GAM predicts that MgHgPb2As4 [I-4, #82] has a polycrystalline shear modulus in the Voigt-Reuss-Hill approximation of 17.46 GPa, a VRH Young's modulus of 44.57 GPa, a C11 of 47.92 GPa, a C12 of 25.94 GPa, a C13 of 25.58 GPa and a C33 of 49.13 GPa.
MACE-MPA-0 (machine-learned potential) gives Ti3Pt3Si2Ge [P-6, #174] a polycrystalline shear modulus in the Voigt-Reuss-Hill approximation of 67.18 GPa, a VRH Young's modulus of 177.2 GPa, a C11 of 239.9 GPa, a C12 of 104.2 GPa, a C13 of 142.2 GPa and a C33 of 212.9 GPa.